DFT results

Formula & Symmetry & Method & Remark & Adsorption energy of S by HSE06+D4 [eV] \\
\hline
MgCd2Se3(100) slab & Cmc21, orthorhombic & the study of adsorption in HSE06+D4 (starting from r²SCAN+rVV10's structures) & - & 0.81 \\
Cu7Ag(111) slab & Fm-3m, cubic & the study of adsorption in HSE06+D4 (starting from r²SCAN's structures) & on one of two sides that nearly tie & -1.58 \\
In2ZrSe3(10-1) slab & P21/m, monoclinic & the study of adsorption in HSE06+D4 (starting from r²SCAN+rVV10's structures) & - & -0.17 \\
YAsP4(100) slab & P21/m, monoclinic & the study of adsorption in HSE06+D4 (starting from r²SCAN+rVV10's structures) & - & -0.28 \\
NbRh3Al2(0001) slab & P-3m1, trigonal & the study of adsorption in HSE06+D4 (starting from r²SCAN's structures) & - & -1.43 \\
Pd7Ge(111) slab & Fm-3m, cubic & the study of adsorption in HSE06+D4 (starting from r²SCAN's structures) & - & -1.85 \\
Ag3BiSe4(001) slab & C2/m, monoclinic & the study of adsorption in HSE06+D4 (starting from r²SCAN+rVV10's structures) & - & -0.11 \\